{"compound": "monoclinic Sr2NiI", "space_group": "P21/m, monoclinic", "method": "PET-OMat-S (machine-learned potential)", "V/N [A^3/atom]": 34}
{"compound": "FePt5Zn4", "space_group": "P4/mmm", "method": "r2SCAN+rVV10", "V/N [A^3/atom]": 14}
{"compound": "orthorhombic Mg3NiO4", "space_group": "Cmmm, orthorhombic", "method": "HSE06", "V/N [A^3/atom]": 9}
{"compound": "Ag2TcFCl5", "space_group": "I4mm", "method": "r2SCAN", "V/N [A^3/atom]": 23}
{"compound": "monoclinic AuTlI4", "space_group": "C2/m, monoclinic", "system": "under an applied pressure of 0.5 GPa", "method": "PET-MAD-S 1.6 (machine-learned potential)", "V/N [A^3/atom]": 40}
{"compound": "ThCr2Si2-type BaPd2As2", "space_group": "I4/mmm", "system": "at 3 GPa", "method": "HSE06", "V/N [A^3/atom]": 20}
{"compound": "tetragonal ScIrPdB2", "space_group": "I-4m2, tetragonal", "method": "MACE-MPA-0 (machine-learned potential)", "V/N [A^3/atom]": 12}
{"compound": "tetragonal Cd2MgS3", "space_group": "I4/mmm, tetragonal", "method": "r2SCAN", "V/N [A^3/atom]": 20}
{"compound": "orthorhombic Pd4AgGa", "space_group": "Cmmm, orthorhombic", "method": "HSE06", "V/N [A^3/atom]": 15}
{"compound": "monoclinic Al3Te2Se2", "space_group": "C2/m, monoclinic", "system": "(100) biaxial strain, ε = +0.75%", "method": "PBEsol", "V/N [A^3/atom]": 23}
{"compound": "monoclinic Ag2ScAlS2Te2", "space_group": "C2, monoclinic", "method": "PBEsol", "V/N [A^3/atom]": 26}
{"compound": "tetragonal K2TeCl4I2", "space_group": "I4/m, tetragonal", "method": "PBEsol", "V/N [A^3/atom]": 34}